amorphous SiO2 with 4.1 OH per nm², reaction O-H* + Hf(OiPr)4 → O-Hf(OiPr)3* + iPrOH (Hf(OiPr)4 = tetraisopropoxohafnium), 1.45 nm² cell by r2SCAN+rVV10 (remark: one patch of a glass that a learned potential made; the slab has a lower form) → Bader charge of the reacting H atom at the transition state 0.63 e, Bader charge of the reacting Hf atom at the transition state 2.65 e
free pair of neutral niobium and bismuth atoms, lowest-energy state found, classical scattering from the repulsive branch, as a function of c.m. collision energy by scalar-relativistic CCSD(T) (remark: not checked against measurements; less sure, as one determinant describes the pair poorly) → momentum-transfer cross section (at 100 eV) 5.91 Å², momentum-transfer cross section (at 300 eV) 3.74 Å², momentum-transfer cross section (at 1000 eV) 2.11 Å², momentum-transfer cross section (at 3000 eV) 1.17 Å²
amorphous InGaZnO4 (a-InGaZnO4), Zn atom (bonded to 5 O; 3.26 Å from the defect) at an O vacancy holding one H (charge +1; as H on metal; the missing O was bonded to 1 In, 1 Ga and 2 Zn; nearest metals Ga at 2.0 Å, Zn at 2.2 Å, Zn at 2.4 Å, In at 3.0 Å and Ga at 3.1 Å) by DFT-r2SCAN (remark: such values missed their lab check; a learned potential made the glass) → quadrupole coupling C_Q of ⁶⁷Zn 16.1 MHz, field-gradient asymmetry η 0.53
wurtzite AlN with Sc on 16.7% of the cation sites, (0001) film at +1% biaxial strain, one quasi-random Al40Sc8N48 cell, uniform polarization reversal through the layered hexagonal structure by DFT-r2SCAN (remark: the same calculation in r2SCAN+rVV10 missed its lab check; real films switch at far lower fields) → intrinsic coercive field from the path's steepest slope (forward) 26.7 MV/cm, intrinsic coercive field from the path's steepest slope (backward) 26.9 MV/cm
dissociation of adsorbed RuH(PF2)(PF3) into adsorbed Ru(PF2)(PF3) and H on Ru(0001) by harmonic transition-state theory on r2SCAN+rVV10//rev-vdW-DF2 (remark: the same calculation in rev-vdW-DF2 missed its lab check on barriers) → log10 of the forward rate constant in s⁻¹ (200 °C) 11.3, log10 of the forward rate constant in s⁻¹ (300 °C) 11.7, log10 of the forward rate constant in s⁻¹ (400 °C) 11.9, log10 of the backward rate constant in s⁻¹ (300 °C, per site at unit coverages) 8.7
4H-SiC, Mn_{Si} center, Si_k site, net magnetic moment 3 μB when the charge is 0 and 4 μB when it is -1 by DD-r2SCAN → transition level above valence band (0/-1) 1.67 eV, transition level below conduction band (0/-1) 1.84 eV
gaseous CHFClI, name: chlorofluoroiodomethane by ωB97M-V without VV10//ωB97X-D3(BJ) (remark: not checked against measurements) → mean static electronic polarizability 9.49 Å³
V_O in a-In-Ga-O (In:Ga = 1:5), number of atoms: 180, sample index: 1 by HSE06 + transition-state theory with r2SCAN prefactors (remark: a learned potential made the glass; not checked against measurements) → activation energy of the defect's diffusivity (charge +2, 100 to 400 °C) 1.58 eV, log10 of the diffusivity's Arrhenius prefactor in cm²/s (charge +2, 100 to 400 °C) -1.8
amorphous HfO2 with 6.7×10¹⁴ OH/cm², reaction O-H* + HfCp2Me2 → O-Hf(C5H5)2Me* + CH4 (HfCp2Me2 = bis(cyclopentadienyl)dimethylhafnium), slab cell with a surface area of 1.19 nm² by r2SCAN+rVV10 (remark: one patch of a glass that a learned potential made) → length of the new Hf-O bond in the product 1.93 Å
gas-phase electron collision with CH2FCH=CH2 that yields a singly charged atomic hydrogen cation, neutral CH2FCHCH and 2 free electrons, parent molecule: 3-fluoropropene by ωB97M-V//ωB97X-D3(BJ) → thermochemical threshold energy at 0 K 18.21 eV
atomic H adsorbed on Si-terminated CoSi2(111) precovered with 16.1 Si per nm², lateral cell area: 1.12 nm² by rev-vdW-DF2 (remark: this method missed its lab check on clean surfaces) → formation energy (against H2(g)) -0.39 eV, change in adsorption energy from the clean surface (positive if weaker) -0.03 eV
C2H5* → C2H4* + H* on the Si-terminated tetragonal MoSi2(112) surface by r2SCAN+rVV10//rev-vdW-DF2 (remark: not checked against measurements) → reaction energy (each species adsorbed separately) 0.23 eV